{"formula": "copper (Cu)", "sg": "Fm-3m", "xc": "PBEsol", "N(E) within ~0.4 eV of EF [states/eV per atom]": 0.284}
{"formula": "WGeSi", "sg": "I4mm", "xc": "PBE", "N(E) within ~0.4 eV of EF [states/eV per atom]": 0.194}
{"formula": "C15 CaNi2", "sg": "Fd-3m", "case": "neutral Ni vacancy, 24-atom cell", "xc": "PBEsol", "N(E) within ~0.4 eV of EF [states/eV per atom]": 0.784}
{"formula": "ordered Ta0.5Nb0.5C", "sg": "P-6m2", "case": "O substituting for C (next to 3 Nb and 2 Ta), doped with 12.5% oxygen", "xc": "PBE", "N(E) within ~0.4 eV of EF [states/eV per atom]": 0.471}